When CdZn2Te3 in P3m1 is calculated with DFT-r2SCAN, the volume is 30.8 Å³/atom.
We ran DFT-r2SCAN on Ba₆SiGeO₂ in I-42m (uniaxial [110] strain of -1.5%) and found that its volume is 30.6 Å³/atom.